Simulation summary

Crystal & System & Theory & Remark & Result \\
\hline
C$_{2}$H$_{2}$ on trimethylsilylated α-cristobalite SiO$_{2}$(101) (2.4 OSiMe3 and 2.4 OH per nm²) & coverage 0.61 per nm², intact & RPBE-D3//r2SCAN+rVV10 & not checked against measurements; one of several forms of this termination; at best metastable, as a reacted form is lower in r2SCAN+rVV10 & binding energy to the surface (negative if bound) -0.30 eV \\
hydrogen interstitial (H_i) in a-InGaZnO$_{4}$ quenched at a rate of 3 K/ps & charge +1, as a hydroxyl whose O is bonded to Ga at 2.04 Å, Zn at 2.16 Å, In at 2.18 Å, with the next O 1.71 Å from H & DFT (r2SCAN) & a learned potential made the glass; this method's wavenumbers just missed their lab check & harmonic wavenumber of the O–H stretching mode 3007 cm⁻¹; O–H bond distance 1.001 Å; Bader charge on H 0.61 e \\